We ran LDA on PtRhW6 (space group P4/mmm, No. 123) and found that its DOS within ~0.2 eV of E_F is 0.904 states/eV per atom.

When Ag5In2Sn (space group I4/mmm, No. 139) is calculated with PET-OMat-S (machine-learned potential), the volume is 20.6 Å³ per atom.

We ran rev-vdW-DF2 on O11Sc2Si4 (space group P-1, No. 2) and found that its ΔH_f is -3.06 eV per atom.

We ran r2SCAN+D3(BJ) on Hf3S4Se4V (space group P-3m1, No. 164) and found that its ΔH_f is -1.52 eV per atom.

We ran PBEsol on HfO8Zr3 (space group I-42m, No. 121) (+0.75% equibiaxial strain in (100)) and found that its volume is 11.2 Å³ per atom.

We ran LDA on Bi2GaSn (space group Fm-3m, No. 225) (remark: without LO-TO splitting) and found that its highest optical phonon frequency at Γ is 90 cm⁻¹.

When FePtSe4 (space group P21/c, No. 14) (constrained to the FeNiSe4 lattice) is calculated with PBEsol+DMFT, the long-time d-shell moment in the paramagnet (maximum over sites) is 0.311 μ_B, the max. instantaneous d moment is 1.615 μ_B and the quasiparticle mass enhancement is 1.185.

We ran r2SCAN on Fe2NiW (space group P4/mmm, No. 123) and found that its DOS within ~0.2 eV of E_F is 0.516 states/eV per atom, its mean Fermi speed is 3.676 10⁵ m/s, its DOS spin polarization near E_F is -40.68 %, its Voigt–Reuss–Hill shear modulus is 93.29 GPa, its Hill-averaged Young's modulus is 246.9 GPa and its elastic modulus C11 is 298.9 GPa.

We ran PBEsol on Co3Cu2Ni (space group P4mm, No. 99) (+1% equibiaxial strain in (001)) and found that its ε_⊥ (normal to the (001) plane) is -1.286 %.

We ran PBEsol on Al4BaS8Sr (space group C222, No. 21) (+1% equibiaxial strain in (100)) and found that its volume is 24.4 Å³ per atom.

We ran WC on Au3Cu4Si (space group P4/mmm, No. 123) (at 9 GPa) and found that its DOS within ~0.2 eV of E_F is 0.299 states/eV per atom.

We ran PBEsol on MoPt4Rh3 (space group I4/mmm, No. 139) and found that its R(589 nm) is 73.00 %, its index of refraction at 589 nm is 2.951, its k at 589 nm is 5.302, its index of refraction at 193 nm is 1.012 and its k at 193 nm is 1.864.

We ran HSE06 on HgMgSe3TeZn2 (space group Cm, No. 8) and found that its volume is 26.8 Å³ per atom.

We ran HSE06+D3 on Al2Cd2Se3Te2 (space group P-3m1, No. 164) (-1.5% equibiaxial strain in (0001)) and found that its a is 4.050 Å, its cell parameter along the c axis is 16.96 Å, its calculated density is 5.315 g/cm³, its mean nearest-neighbour distance is 2.535 Å, its smallest first-neighbour distance of aluminum is 2.292 Å and its d_max from Al to its first coordination shell is 2.292 Å.

When Ga3La4O12Sc (space group P-1, No. 2) is calculated with HSE06, the Debye temperature derived from elastic moduli is 515.6 K.

We ran HSE06 on F5FeTl2 (space group P4/mmm, No. 123) and found that its ΔH_f is -2.27 eV per atom.